Within r2SCAN+rVV10, the reaction MoF6 → MoF4* + F* + F* (in which further bonds part too) on bare W(110) (1.13 nm² cell) (remark: a structure isn't fully relaxed; other bonds change too; the saddle may be that of another motion) is found to have a Bader charge on the reacting W atom in the transition state of 0.21 e, a Bader charge on the reacting Mo atom in the transition state of 2.17 e and a Bader charge on the reacting F atom in the transition state of -0.74 e.